orthorhombic cobalt nickel germanide CoNiGe₂ (Pmn2₁)
functional: DFT (PBEsol)
DOS within ~0.2 eV of EF: 0.369 states/eV per atom

TlBi2 (P6/mmm)
functional: DFT (PBEsol)
DOS within ~0.2 eV of EF: 0.474 states/eV per atom
orientationally averaged unscreened plasma frequency: 7.790 eV
ωp (basal plane): 7.295 eV
intraband plasma frequency ωp (E ∥ c): 8.695 eV
ρ0λ averaged over transport directions: 10.15 10⁻¹⁶ Ω m²
ab-plane ρ × λ: 11.55 10⁻¹⁶ Ω m²

cubic intermetallic AuGaAl (F4̄3m), (001) biaxial strain, ε = +3%
functional: WC
DOS within ~0.2 eV of EF: 0.311 states/eV per atom
avg. Fermi velocity vF: 10.63 10⁵ m/s
energy relative to the unstrained structure: 9.799 meV atom⁻¹
average in-plane normal stress (+ tensile, − compressive): 2.710 GPa

monoclinic zirconium tantalum vanadium silicide ZrTaVSi₆ (P2), -0.75% strain applied along the [010] axis
functional: r2SCAN meta-GGA
DOS within ~0.2 eV of EF: 0.246 states/eV per atom
energy relative to the unstrained structure: 1.137 meV atom⁻¹
uniaxial normal stress (compression negative): -3.228 GPa

monoclinic Nb1 Pt1 Se2 Te2 (P2/m)
functional: DFT (PBE)
DOS within ~0.2 eV of EF: 0.618 states/eV per atom

simple cubic Ge
functional: DFT (PBE)
DOS within ~0.2 eV of EF: 0.484 states/eV per atom
avg. Fermi velocity vF: 14.10 10⁵ m/s
Hill-averaged shear modulus GH: 23.50 GPa
Hill-averaged Young's modulus: 63.24 GPa
C11: 145.8 GPa
C12: 29.32 GPa
experiment: Ge (Fd-3m): shear modulus 54.6 GPa, Young's modulus 133 GPa (single crystal, 298 K, whisker, along its axis)

anti-CdI2-type Ti2O (P-3m1), +1.5% biaxial strain in the (0001) plane, other dimensions held
functional: rev-vdW-DF2
DOS within ~0.2 eV of EF: 0.380 states/eV per atom

Si2GeC (P-4m2), +0.8% uniaxial strain along [110]
functional: DFT (PBE)
DOS within ~0.2 eV of EF: 0.191 states/eV per atom
avg. Fermi velocity vF: 4.825 10⁵ m/s
energy relative to the unstrained structure: 0.448 meV atom⁻¹
uniaxial normal stress (compression negative): 1.165 GPa

vanadium selenide VSe₂, two-dimensional crystal, in the VS₂ lattice
functional: DFT (PBEsol)
remark: doubtful
DOS within ~0.2 eV of EF: 0.759 states/eV per atom

orthorhombic As1 Br1 Ca1 Mn1 (Pmm2)
functional: r2SCAN meta-GGA
remark: not the ground state
DOS within ~0.2 eV of EF: 0.064 states/eV per atom
spin polarization P close to the Fermi level: 19.78 %
maximum local spin moment: 4.448 μB

GaBPSb (R3m)
functional: DFT (PBEsol)
DOS within ~0.2 eV of EF: 0.319 states/eV per atom
avg. Fermi velocity vF: 10.19 10⁵ m/s

CdSnHg2Se4 (Pmmm), on the lattice of CdSnHg2S4
functional: r2SCAN meta-GGA
DOS within ~0.2 eV of EF: 0.167 states/eV per atom